Simulation summary

compound, space group, method, result
B5N2As3, R3m, r2SCAN, density 4.794 g/cm^3; average nearest-neighbor distance 1.785 Å; lattice parameter a 3.115 Å; length of lattice vector c 37.94 Å; average first-shell bond length around the B site 1.880 Å
Pb1 Se3 Sr2, P-3m1, PBEsol, volume 29.4 Å³ per atom